DFT results

Calculations on the (112̄0) surface of iron silicide (Fe₅Si) (P3̄m1) (t_film = 5.9 Å) with HSE06 hybrid DFT (remark: doubtful) yield a work function of 4.63 eV. With DFT (PBEsol), we obtain for the (1 0 0) surface of Ir₃Zn intermetallic (Imm2) (t_film = 6.8 Å) a work function of 4.84 eV.